Task: estimate the r2SCAN+rVV10 with HSE06 band edges result for a film of CoSn(20-21) (P6/mmm) on SiO2(10-10) (P3_221) (remark: this method failed a lab check: a barrier's change between two metals on one substrate).
Answer: electron barrier 3.91 eV and hole barrier 3.96 eV

Task: estimate the r2SCAN with HSE06 band edges result for a Pt3Sn contact to N-terminated diamond(001) (remark: this method failed its lab check).
Answer: electron barrier 3.26 eV and hole barrier 2.03 eV

Task: estimate the r2SCAN with hybrid band edges result for Y0.8Sr0.2O1.4 deposited on Si (remark: a learned potential made the glass; this method failed its lab check).
Answer: electron barrier 1.334 eV and hole barrier 2.851 eV

Q: What does r2SCAN with HSE06 band edges give for a NbPd3 contact to 6H-SiC(000-1) (remark: this method failed its lab check)?
A: The electron barrier is 0.63 eV and the hole barrier is 2.28 eV.

Q: What does r2SCAN with HSE06 band edges give for YS on InGaP2(001) (remark: this method failed its lab check)?
A: The electron barrier is 0.95 eV and the hole barrier is 0.79 eV.

Q: What does r2SCAN with HSE06 band edges give for an Au3Cu contact to 3C-SiC(001) (remark: this method failed its lab check)?
A: The electron barrier is 0.26 eV and the hole barrier is 1.97 eV.

Q: What does r2SCAN+rVV10 with HSE06 band edges give for monolayer WSSe (S side down) contacted by Sn(101) (remark: this method failed a lab check: a barrier's change between two contacts, against spectra)?
A: The electron barrier is 0.557 eV and the hole barrier is 1.373 eV.

Q: What does r2SCAN with HSE06 band edges give for an Ag contact to β-Ga2O3(001) (remark: this method failed its lab check)?
A: The electron barrier is 1.18 eV and the hole barrier is 3.01 eV.

Q: What does r2SCAN with HSE06 band edges give for a MgLa contact to AlN(000-1) (remark: this method failed its lab check)?
A: The electron barrier is 2.03 eV and the hole barrier is 3.58 eV.

Task: estimate the r2SCAN+rVV10 with HSE06 band edges result for an Au(001)/Zr-terminated orthorhombic perovskite-type SrZrO3(101) stack.
Answer: electron barrier 2.38 eV

Q: What does r2SCAN+rVV10 with HSE06 band edges give for a film of VN(100) (Fm-3m) on Al5C3N(0001) (P6_3/mmc) (remark: this method failed a lab check: a barrier's change between two metals on one substrate)?
A: The electron barrier is 0.87 eV and the hole barrier is 1.43 eV.

Q: What does r2SCAN with HSE06 band edges give for a Ni2Si contact to InAs(001) (remark: this method failed a lab check: a barrier's change between two contacts on one III–V crystal; this method failed a lab check: a barrier's change between two nitrides or other such compounds on Si or Ge)?
A: The electron barrier is -0.31 eV and the hole barrier is 0.56 eV.

Q: What does r2SCAN+rVV10 with HSE06 band edges give for a film of HoAs(100) (Fm-3m) on ScF3(100) (Pm-3m) (remark: this method failed a lab check: a barrier's change between two metals on one substrate; 4f levels left out)?
A: The electron barrier is 0.81 eV and the hole barrier is 7.99 eV.

Q: What does r2SCAN+rVV10 with HSE06 band edges give for Pm-3n Nb3Sn(110) on R-3c TeO3(01-12) (remark: this method failed a lab check: a barrier's change between two metals on one substrate)?
A: The electron barrier is -0.31 eV and the hole barrier is 3.46 eV.

Q: What does r2SCAN+rVV10 with HSE06 band edges give for a Cu(001)/Sr-terminated orthorhombic perovskite-type SrHfO3(101) stack?
A: The electron barrier is 2.38 eV.

Task: estimate the r2SCAN+rVV10 with HSE06 band edges result for a film of MoN(10-10) (P6_3mc) on ZrOS(100) (P2_13) (remark: this method failed a lab check: a barrier's change between two metals on one substrate).
Answer: electron barrier 0.96 eV and hole barrier 2.52 eV